aqueous conversion of [RuO2(C6H6O7)(H2O)] (trigonal bipyramidal, triplet, ligand bound by 1 alcohol O and 1 carboxyl O, protonated at carboxyl O ×2) to [RuO(C6H6O7)(OH)2] (square pyramidal, singlet, ligand bound by 1 alcohol O and 1 carboxyl O, protonated at carboxyl O ×2), balanced by liquid water; ligand, in any protonation state: citrate
functional: ωB97M-V/SMD//B3LYP-D4 with no outer waters
remark: not checked against measurements
standard Gibbs free energy change at 25 °C: -18.1 kJ mol⁻¹

aqueous conversion of [Zr(C3H4O3)(H2O)6]²⁺ (square antiprismatic, singlet, ligand bound by 1 alcohol O and 1 carboxyl O) to [Zr(C3H5O3)(OH)(H2O)5]²⁺ (dodecahedral, singlet, ligand bound by 1 alcohol OH and 1 carboxyl O, protonated at coordinated alcohol O), balanced by liquid water; ligand, in any protonation state: L-lactate
functional: PBE0-D3(BJ)/SMD//B3LYP-D4 with no outer waters
remark: not checked against measurements
standard Gibbs free energy change at 25 °C: 9.6 kJ mol⁻¹